DFT results

Formula & Space group & Functional & Resistivity × MFP, worst axis [×10⁻¹⁶ Ω m²] \\
\hline
Al$_{5}$Ba$_{5}$Pb & P$\bar{6}$m2 & r²SCAN & 58.7 \\